DFT results

cubic rhodium (Rh) [Fm$\bar{3}$m], free-standing 1.67 nm diameter [110] nanowire, 43 atoms in one repeat length
functional: r2SCAN meta-GGA
remark: magnetic here, unlike the bulk, perhaps spuriously
mean relative bond-length change Δd/d$_{0}$ on relaxing the ideal bulk-truncated structure: -0.8 %
maximum wire width measured from nucleus to nucleus: 15.9 Å

3C-SiC [F-43m], B on C's site next to B on Si's site, 3C polytype, charge -1, spin 1/2, about C3v symmetry, nucleus: B with 3 Si at 1.93 Å and 1 B at 2.06 Å, part of the defect and with the most spin
functional: PBEsol on HSE06 geometries
isotropic hyperfine parameter a for ¹¹B: 44.6 MHz
¹¹B anisotropic hyperfine constant b (A∥ = a + 2b): 21.3 MHz
nuclear quadrupole coupling constant of ¹¹B: 2.30 MHz
site spin magnetisation (Voronoi-cell integration): 0.322 electrons

hexagonal ruthenium (Ru) [P6$_{3}$/mmc], O-S pair (interstitial O and S on Ru's site), 96-site supercell, pair distance 2.07 Å, no shared host neighbors, O coordinated to 3 Ru
functional: r2SCAN meta-GGA
remark: not checked against measurements; the interaction reaches far, so further shells and periodic images may matter
binding energy E$_{b}$ (positive values indicate an attractive interaction): 1.249 eV

the reaction Si2H6* + F* → SiH3SiH2* + HF* on Mo/Si-terminated tetragonal MoSi2(110)
functional: harmonic transition-state theory on RPBE//rev-vdW-DF2
remark: an adsorbate has partly split
log10(k$_{f}$/s⁻¹) at 200 °C, per site at unit coverages: 1.8
log10(k$_{f}$/s⁻¹) at 300 °C, per site at unit coverages: 3.8
log10(k$_{f}$/s⁻¹) at 400 °C, per site at unit coverages: 5.1
log10 of the reverse rate constant in s⁻¹ at 300 °C, per site at unit coverages: 8.9

cubic aluminum (Al) [Fm$\bar{3}$m], randomly placed Hf atoms on Al sites, concentration of 12.0 per 100 host sites
functional: r2SCAN on PBEsol geometries
DOS at E$_{F}$: 0.43 states/(eV atom)

the Σ3 (55-1)/(117)[1-10] asymmetric tilt grain boundary in fcc Cu, pulled along its normal at 0 K with the lateral lattice held, 53-site bicrystal 2.5 Å across at its narrowest with boundaries 13 Å apart, 450 eV cutoff
functional: r2SCAN meta-GGA
remark: a rearranged structure's, as its atoms slid first
mean in-plane stress at the peak normal stress, tension positive: 11.8 GPa
tangential stress on the boundary plane at the peak normal stress: 0.8 GPa

initially bare GaN(10-10), after replacing 4.1 N per nm² by 3 F each, 0.99 nm² cell
functional: r2SCAN+rVV10
Bader charge state (average net charge) of newly added F attached to 2 Ga: -0.76 e
r(F-Ga), average bond length for added F atoms bonded to 2 Ga: 1.943 Å

aqueous acid hydrolysis with H$_{3}$O⁺ of the Ge–O bond of GeF$_{3}$–OSi(OH)$_{3}$ (cluster model of Ge silicate), microsolvated by 3 extra waters, 1 mol/L etchant, associative route
functional: LC-ωPBE-D3(BJ)/SMD//B3LYP-D4
remark: this method missed its lab check
G(reactant complex) − G(separated reactants) at 25 °C: 37.8 kJ mol⁻¹
ΔG‡(TS1) vs. separated reactants (Ge–O formation + H transfer, 25 °C): 38.0 kJ mol⁻¹
relative Gibbs energy of intermediate 1 (adduct, 25 °C, separated reactants = 0): 12.8 kJ mol⁻¹
Gibbs energy at 25 °C of the second transition state, where the germanium–oxygen bond forms, referenced to infinitely separated reactants: 25.3 kJ mol⁻¹
second-intermediate free energy referenced to the free reactants (adduct, 25 °C): 0.9 kJ mol⁻¹
ΔG(INT3, adduct) vs. separated reactants at 25 °C: 0.0 kJ mol⁻¹